First-principles data

[r²SCAN] (110) chalcopyrite AgGaS2 surface, 16.0 Å film: E_vac − E_VBM = 6.12 eV
[PBEsol] (100) KAg2VO4 surface (I-42m), 11.6 Å film: calculated minimum direct energy gap = 0.892 eV
[LDA] Y3RhZn2 (P4/mmm), neutral yttrium vacancy (8-fold site), 24-atom cell, from the pure elements (remark: doubtful: it includes the strain energy of another functional's geometry): ΔEf = 3.28 eV
[PBEsol] (010) La2AgF8 surface (C2/m), 16.9 Å film: work function Φ = 6.08 eV
[SevenNet-l3i5 (machine-learned potential)] CsCo3O6 (C2/m) (remark: without LO-TO splitting): highest Γ-point phonon frequency = 594 cm-1
[PBEsol] HfTiGe (P31m), Zr substituting for Hf, 1 in 9: electronic DOS in a window of about ±0.4 eV centered on the Fermi energy = 0.657 states/eV per atom
[BEEF-vdW] ordered Cd0.25Hg0.75Se0.25Te0.75 (R3m), bromine substitutional on selenium, 1 in 4: calculated highest occupied to lowest unoccupied eigenvalue gap = 0.000 eV
[r2SCAN+D3(BJ)] InAl5PAs5 (P3m1), neutral arsenic self-interstitial, 48-atom cell, from the pure elements: ΔEf = 3.23 eV
[SG4] Ba2CaAu3Sn4 (P-4m2), neutral oxygen interstitial defect, 30-atom cell: electronic DOS in a window of about ±0.4 eV centered on the Fermi energy = 0.461 states/eV per atom
[AM05] ordered Cd0.875Zn0.125S0.625Se0.375 (P3m1), neutral cadmium self-interstitial, 48-atom cell, from the pure elements (remark: doubtful: it includes the strain energy of another functional's geometry): ΔEf = 1.81 eV
[HSE06] MgNbIrNi (F-43m), Co substituting for Ir, 1 in 8: substitutional energy = 2.10 eV
[PBEsol] Au6Ag5Ge (C2/m) (remark: without LO-TO splitting): highest Γ-point phonon frequency = 166 cm-1
[HSE06] Sr3Nb2O7 (I4/mmm): electronic DOS in a window of about ±0.4 eV centered on the Fermi energy = 0.193 states/eV per atom
[HSE12s] Li2SrSe2 (P-3m1): calculated bandgap = 3.83 eV
[r2SCAN+rVV10] (11-20) Na2LiCoH6 surface (P-3m1), 7.5 Å film: E_surf = 0.54 J/m2
[DD-r2SCANH] Sr2GeO4 (P21/c), niobium substitutional on germanium, 1 in 4: calculated maximum bandgap in the neighbourhood of the Fermi energy = 3.498 eV, calculated highest occupied to lowest unoccupied eigenvalue gap = 2.816 eV, net spin magnetization integrated over the cell = 1 μ_B, largest single-site spin moment (m_max) = 0.696 μ_B
[r²SCAN] CdP2 (Pna21), Au substituting for Cd, 25% Au: lattice parameter along the a axis = 9.871 angstrom, cell length b = 5.435 angstrom, c = 5.042 angstrom, mean dopant–neighbour distance over the 4 closest atoms = 2.454 angstrom, atomic volume change ΔΩ/Ω0 = -3.707 %
[rev-vdW-DF2] Bi4Sb2SeTe8 (Cm) (remark: doubtful: the gap is so narrow that the bands may be inverted): orientationally averaged effective hole mass (harmonic average) = 0.111 m₀
[GW (G0W0@r2SCAN)] (010) K2Se5 surface (C2/m), 12.4 Å film: calculated minimum direct energy gap = 2.163 eV
[optPBE-vdW] ordered Hf0.5Zr0.5Ta0.25Nb0.75Sn (C2) (remark: doubtful: the cell and its end members may not have kept one structure): alloy formation enthalpy from the I4mm parent compounds HfZrNb2Sn2 and HfZrTa2Sn2 = 0.118 meV per atom
[PBEsol] Cr3CN (Cmcm): enthalpy of formation = -0.39 eV atom⁻¹
[MACE-MPA-0 (machine-learned potential)] CaMgSc4O8 (R3m), neutral oxygen vacancy (next to 1 Ca, 1 Mg and 2 Sc), 28-atom cell, from the pure elements: ΔEf = 6.79 eV
[HSE03] BaIr2 (P4332), neutral oxygen interstitial defect, 24-atom cell: electronic DOS in a window of about ±0.4 eV centered on the Fermi energy = 0.509 states/eV per atom
[r²SCAN] tetragonal PdS, sodium substitutional on palladium (site 1 of 3), 12.5% Na: lattice parameter along the a axis = 6.561 angstrom, c = 6.629 angstrom, mean dopant–neighbour distance over the 4 closest atoms = 2.684 angstrom, atomic volume change ΔΩ/Ω0 = 2.155 %